Calculated properties

## MoWO<sub>4</sub> [C2/m, no. 12], antimony substitutional on molybdenum, site fraction 1/6
GGA-PBEsol results
DOS within ~0.4 eV of E<sub>F</sub>: 0.336 states/eV per atom

## Sc4AsSeS2 [Cmmm]
rMS-RPBEl results
DOS within ~0.4 eV of E<sub>F</sub>: 0.474 states/eV per atom

## Al<sub>2</sub>CuNiPt<sub>2</sub> [R3m, no. 160], neutral hydrogen interstitial, 24-atom supercell
GGA-PBEsol results
DOS within ~0.4 eV of E<sub>F</sub>: 0.546 states/eV per atom

## GaCuLa [P31m, no. 157], neutral hydrogen interstitial, 27-atom supercell
r²SCAN results
DOS within ~0.4 eV of E<sub>F</sub>: 0.501 states/eV per atom

## Pb<sub>3</sub>Fe<sub>2</sub>TaO<sub>9</sub> [P-3m1, no. 164], neutral iron vacancy, 30-atom supercell
r²SCAN results
DOS within ~0.4 eV of E<sub>F</sub>: 0.345 states/eV per atom
spin polarization near the Fermi level: 7.27 %
net μ<sub>spin</sub> per cell: 10.64 μ_B
maximum atom-resolved spin moment: 3.814 μ_B

## Ti<sub>5</sub>Ge<sub>3</sub> [P6<sub>3</sub>/mcm, no. 193], copper substitutional on germanium, site fraction 1/12
rev-vdW-DF2 results
DOS within ~0.4 eV of E<sub>F</sub>: 0.786 states/eV per atom

## Zr<sub>4</sub>CN<sub>2</sub>O [Cmmm, no. 65]
r²SCAN results
DOS within ~0.4 eV of E<sub>F</sub>: 0.274 states/eV per atom
Hill-averaged shear modulus G<sub>H</sub>: 137.7 GPa
Young's modulus E in the Hill approximation: 344.9 GPa
enthalpy of mixing ΔH<sub>mix</sub> from the Cmmm end members Zr<sub>4</sub>C<sub>3</sub>O and Zr<sub>4</sub>N<sub>3</sub>O: -39.13 meV per atom
isotropic Poisson ratio (VRH): 0.253
polycrystalline longitudinal sound velocity: 7.675 km s⁻¹

## PdSr [C2/m, no. 12]
r²SCAN results
DOS within ~0.4 eV of E<sub>F</sub>: 0.607 states/eV per atom

## SnCrCu<sub>2</sub>S<sub>4</sub> [P-42m, no. 111]
GGA-PBEsol results
DOS within ~0.4 eV of E<sub>F</sub>: 0.445 states/eV per atom
spin polarization near the Fermi level: 51.61 %
maximum atom-resolved spin moment: 2.787 μ_B

## Sn<sub>3</sub>Nb<sub>2</sub> [Cmce, no. 64]
HISS results
DOS within ~0.4 eV of E<sub>F</sub>: 0.419 states/eV per atom

## V2GaC [P63/mmc]
LDA results
DOS within ~0.4 eV of E<sub>F</sub>: 0.578 states/eV per atom

## L10 VIr [P4/mmm], Cu substituting for Ir, 1 in 16
HSE results
remark: doubtful: the cells may differ in a second way, such as a distortion that only some of them made, so their differences needn't come from the stated change
DOS within ~0.4 eV of E<sub>F</sub>: 0.562 states/eV per atom